First-principles data

Formula  System  Functional  Remark  Transition-state energy relative to the separately adsorbed reactants [eV]
reaction Mo(C6H6)* + O* → Mo(cyclo[CCHCHCHCHCH])* + OH* on Mo(111)  -  optB88-vdW//rev-vdW-DF2  the same calculation in rev-vdW-DF2 missed its lab check  1.42
reaction Ru(acac)3* + H* → Ru(acac)2* + Hacac* on Ru(10-11)  Hacac: acetylacetone (enol), acac: acetylacetonate  RPBE//rev-vdW-DF2  close to its periodic image, so may depend on the cell's size; the saddle is only one stage's, and another may be higher; the barrier may be far too high, as the path may not begin at the reactant's lowest pose; DFT didn't follow the whole path  1.36